With r2SCAN+rVV10, we obtain for titanium-doped Hf0.5Zr0.5O2 in the polar Pca2_1 phase, Ti on 9.38% of cation sites (0 GPa, one Zr15Hf14Ti3O64 quasirandom supercell, spatially uniform +P to −P switching, tetragonal pathway) (remark: not checked against measurements) a ferroelectric switching barrier of 54.1 meV per formula unit, an energy offset of the reversed-polarization state from the starting state, without dopant migration of 4.9 meV per formula unit and a half the switched polarization along c of 51.7 μC cm⁻².

Calculations on cation-codoped polar orthorhombic ZrO2 containing Al (6.25% of cation sites) and Ta (6.25% of cation sites) (0 GPa, one Zr28Al2Ta2O64 quasirandom supercell, lowest of the unconstrained ferroelectric switching paths found, 32 formula units) with DFT (r2SCAN) (remark: not checked against measurements; the saddle is unconfirmed) yield a ferroelectric switching barrier of 6.8 meV per formula unit.

With DFT-PBEsol, we obtain for wurtzite Al0.67Sc0.33N with Ca on 4.17% of the cation sites and Si on 4.17% of the cation sites (stress-free, one quasi-random Al28Sc16Si2Ca2N48 cell, lowest unconstrained path found for polarization reversal in 48 formula units) (remark: not checked against measurements) a ferroelectric switching barrier of 56.3 meV per formula unit.

Calculations on cerium-doped Hf0.5Zr0.5O2 in the polar Pca2_1 phase, Ce on 18.8% of cation sites (fully relaxed, one Hf13Zr13Ce6O64 SQS, uniform shift-across (SA) switching path through Pbcm, O passing through the cation planes) with DFT (r2SCAN) (remark: not checked against measurements) yield a ferroelectric switching barrier of 145.5 meV per formula unit, an energy offset of the reversed-polarization state from the starting state, without dopant migration of 2.1 meV per formula unit and a half the switched polarization along c of 74.4 μC cm⁻².

With DFT (r2SCAN), we obtain for cation-codoped polar orthorhombic ZrO2 containing Sc (6.25% of cation sites) and Nb (6.25% of cation sites) (all stresses relaxed to zero, one SQS model Zr28Sc2Nb2O64, homogeneous (not domain-wall) switching with polar and spacer layers swapped) (remark: not checked against measurements; another path to the same state is lower) a ferroelectric switching barrier of 65.8 meV per formula unit.

With r2SCAN+rVV10, we obtain for HfO2 (polar orthorhombic Pca2₁) doped with Sb on 18.8% of the cation sublattice and charge-balanced by vacancies on 4.69% of O sites (0 GPa, one Hf26Sb6O61 quasirandom supercell, lowest of the unconstrained ferroelectric switching paths found, 32 formula units) (remark: not checked against measurements) a ferroelectric switching barrier of 48.9 meV per formula unit.

Calculations on cerium-doped Hf0.5Zr0.5O2 in the polar Pca2_1 phase, Ce on 6.25% of cation sites ((111) film, +2% biaxial strain, Hf15Zr15Ce2O64 SQS cell, homogeneous polarization switching via Pbcm with O crossing the cation planes) with DFT-PBEsol (remark: not checked against measurements) yield a ferroelectric switching barrier of 161.8 meV per formula unit, an energy offset of the reversed-polarization state from the starting state, without dopant migration of -6.2 meV per formula unit and a half the switched polarization along c of 72.1 μC cm⁻².

Calculations on polar orthorhombic (Pca21) HfO2 with Mg on 3.12% of the cation sites and compensating vacancies on 1.56% of the O sites ((001) film at +1% biaxial strain, one quasi-random Hf31MgO63 cell, uniform polarization reversal through the tetragonal structure) with DFT-PBEsol (remark: not checked against measurements; the tetragonal structure is distorted) yield a ferroelectric switching barrier of 65.5 meV per formula unit, an energy offset of the reversed-polarization state from the starting state, without dopant migration of 7.9 meV per formula unit and a half the switched polarization along c of 47.4 μC cm⁻².

With r2SCAN+rVV10, we obtain for polar orthorhombic (Pca21) HfO2 with Sn on 6.25% of the cation sites and uncompensated vacancies on 1.56% of the O sites (stress-free, one quasi-random Hf30Sn2O63 cell, lowest unconstrained path found for polarization reversal in 32 formula units) (remark: not checked against measurements; the path passes a structure below both polar states; the saddle is unconfirmed; a path that begins at a vacancy wasn't tried) a ferroelectric switching barrier of 65.1 meV per formula unit.

With DFT-PBEsol, we obtain for ZrO2 (polar orthorhombic Pca2₁) doped with Sr on 3.12% of the cation sublattice and charge-balanced by vacancies on 1.56% of O sites ((111) film, 0% biaxial strain, Zr31SrO63 SQS cell, homogeneous polarization switching with polar and spacer layers interchanged) (remark: not checked against measurements) a ferroelectric switching barrier of 44.2 meV per formula unit, an energy offset of the reversed-polarization state from the starting state, without dopant migration of 21.1 meV per formula unit and a half the switched polarization along c of 49.6 μC cm⁻².

With DFT-PBEsol, we obtain for polar orthorhombic (Pca21) HfO2 with Ti on 25% of the cation sites (stress-free, one quasi-random Hf24Ti8O64 cell, uniform polarization reversal with the polar and spacer layers swapping roles) (remark: not checked against measurements) a ferroelectric switching barrier of 21.1 meV per formula unit, an energy offset of the reversed-polarization state from the starting state, without dopant migration of -8.8 meV per formula unit and a half the switched polarization along c of 47.5 μC cm⁻².

With r2SCAN+rVV10, we obtain for polar orthorhombic (Pca21) Hf0.5Zr0.5O2 with V on 6.25% of the cation sites and N on 3.12% of the anion sites (stress-free, one quasi-random Hf15Zr15V2O62N2 cell, uniform polarization reversal with the polar and spacer layers swapping roles) (remark: not checked against measurements; another path to the same state is lower) a ferroelectric switching barrier of 68.8 meV per formula unit.